SiMe3(NMe2) adsorbed on α-cristobalite SiO2(101) with 4.9 F per nm², molecularly adsorbed at 0.61 per nm² / RPA@PBEsol//r2SCAN+rVV10 (remark: not checked against measurements) / adsorption energy (negative if bound): -0.32 eV
Mo(NtBu)2(NMe2)2 adsorbed on amorphous Si3N4 with 4.3 NH2 and 4.3 NH per nm², coverage 0.43 per nm², intact / HSE06-D3//r2SCAN+rVV10 (remark: not checked against measurements; partly dissociated, with a bond stretched by over 18%; one small patch, and a learned potential made the glass; the surface is metastable, as it has a lower form; a bond of the surface opens) / adsorption energy (negative if bound): -1.41 eV